Simulation summary

Compound; Case; Functional; Remark; Gallium-71 quadrupolar coupling C_Q [MHz]; Asymmetry ηQ of the quadrupole coupling tensor
amorphous Ga-Zn oxide (Ga:Zn = 2:1); "Ga atom (neighbours O at 1.85, 1.86, 1.90 and 1.92 Å; nearest metal Ga at 2.87 Å; 1.82 Å from the defect) at an O vacancy (charge +2; the missing O was bonded to 2 Ga and 1 Zn; nearest metals Ga at 1.8 Å, Zn at 2.3 Å, Ga at 2.4 Å, Ga at 3.1 Å and Ga at 3.1 Å)"; LAK on r2SCAN geometries; "such values missed their lab check; a learned potential made the glass"; 33.6; 0.13